With PBEsol, we obtain for Cd3SSe2 (space group I-4m2) (remark: without LO-TO splitting) a maximum zone-center phonon frequency (no LO-TO splitting) of 256 1/cm.
Calculations on Mo₂Nb₂Se₅Te₃ (space group P3m1) with r2SCAN+rVV10 yield a ΔHf of -0.67 eV per atom.
With PBEsol, we obtain for BaSrBi2B2S8 (space group Cm) an atomic volume of 23.0 A^3/atom.
With PBEsol, we obtain for Al₂Sc₃Zn (space group P4/mmm) a ρ0λ within the basal plane of 16.41 10⁻¹⁶ Ω m², a c-axis resistivity–mean free path product of 25.99 10⁻¹⁶ Ω m², a VRH Poisson's ratio of 0.259, an aggregate compressional wave velocity VP of 6.200 km/s, an aggregate shear-wave velocity VS of 3.536 km/s and a θD from elastic constants of 442.3 K.